TlHg2InBr8 (#2)
functional: r²SCAN+rVV10
EFG Vzz (Hg): -33.3 ×10²¹ V/m²
Hg quadrupolar asymmetry parameter ηQ: 0.56
abs(CQ) for Hg: 312 MHz
position of the highest-frequency peak in the mercury NQR spectrum: 164 MHz

ScRhAgAu (#47), 197Au Mössbauer spectroscopy
functional: r²SCAN
quadrupole splitting ΔEQ of Au: 1.87 mm/s
EFG Vzz (Au): 17.2 ×10²¹ V/m²
Au quadrupolar asymmetry parameter ηQ: 0.36

ZnRh2Se4 (#227), H in an interstitial position (H_i)
functional: DD-RSH-CAM
trap level Et − Ev (+1/0): 0.89 eV
trap depth Ec − Et (+1/0): 0.46 eV
trap level Et − Ev (0/−1): 1.06 eV
trap depth Ec − Et (0/−1): 0.29 eV

chalcopyrite CuAlSe2, neutral vacant Al site (Va_Al), aluminum chemical potential at its upper limit
functional: r²SCAN
remark: ends as Cu on Al's site beside a vacancy of Cu
total moment difference (final − initial): 1.1 μB

BaScAu (P4/nmm)
functional: r²SCAN
EFG Vzz (Au): -3.72 ×10²¹ V/m²
Au quadrupolar asymmetry parameter ηQ: 0.00
abs(CQ) for Au: 49.2 MHz
position of the highest-frequency peak in the gold NQR spectrum: 24.6 MHz

Ca3Rh8B6 (#69), electrons in the conduction band
functional: r²SCAN + SOC
remark: The undoped crystal's own electrons and holes change the coefficient by 10 μV/K or more up to 10²¹ per cm³ at 300 K, up to 10²¹ at 600 K and up to 10²¹ at 900 K, and the second set's often at heavier doping and lower temperature too. Those values, of which some even have their sign reversed, hang on the overlap, and on giving electrons and holes the same relaxation time. r2SCAN can close a real gap
thermopower S with 1e+20 carriers/cm³ at 600 K: 0 μV K⁻¹

KH4F5 (#88), p-type transport
functional: HSE06 + SOC
remark: The holes are so heavy that they may hop rather than move in bands, which the calculation assumes
thermopower S with 1e+18 carriers/cm³ at 600 K: 962 μV K⁻¹
thermopower S with 1e+19 carriers/cm³ at 600 K: 764 μV K⁻¹
thermopower S with 1e+20 carriers/cm³ at 600 K: 565 μV K⁻¹
thermopower S with 1e+21 carriers/cm³ at 600 K: 367 μV K⁻¹

MgGeN2 (#122), Al substituting for Ge (Al_Ge), reservoirs: phases into which the host would decompose
functional: r²SCAN with HSE06 band edges
remark: further charges may be stable
formation energy ΔEf with the Fermi level at the center of the bandgap: 0.93 eV

CsMnScCl6 (#149)
functional: r²SCAN + SOC
magnetic anisotropy ΔE: -0.0010 meV per magnetic atom

FeCo7 (P4/mmm)
functional: r²SCAN + SOC
Fe orbital moment for magnetization along the c axis: 0.056 μB
orbital magnetic moment of iron with spins along the a axis: 0.057 μB

Ba2GaGeN (#11), antisite Ge on the Ga sublattice (Ge_Ga), under the most favorable growth conditions for the defect
functional: r²SCAN+rVV10 with HSE06 band edges
remark: further charges may be stable
formation energy at the VBM for charge state +1: -0.07 eV
formation energy at the VBM for charge state 0: 0.30 eV

MgNbAu2 (#123)
functional: r²SCAN
EFG Vzz (Au): -2.25 ×10²¹ V/m²

Mn(SeO4)2 (C2/m)
functional: r²SCAN+rVV10
RMS atomic displacement (O, a axis, 298 K): 0.137 Å
root-mean-square displacement of oxygen atoms along b at 298 K: 0.168 Å
298 K rms displacement ⟨u_c²⟩^(1/2) of oxygen atoms: 0.114 Å

Ba4Cu (#87)
functional: r²SCAN
EFG Vzz (Ba): -3.76 ×10²¹ V/m²
Ba quadrupolar asymmetry parameter ηQ: 0.72
abs(CQ) for Ba: 21.4 MHz
position of the highest-frequency peak in the barium NQR spectrum: 11.6 MHz
EFG Vzz (Cu): -0.71 ×10²¹ V/m²
abs(CQ) for Cu: 3.79 MHz

NiIr2Ge3 (#167), 193Ir Mössbauer spectroscopy
functional: r²SCAN
quadrupole splitting ΔEQ of Ir: -3.71 mm/s
EFG Vzz (Ir): -24.1 ×10²¹ V/m²
Ir quadrupolar asymmetry parameter ηQ: 0.00

orthorhombic GeS(100) on top of cubic BP(100)
functional: r²SCAN+rVV10
minimum interfacial distance: 1.83 Å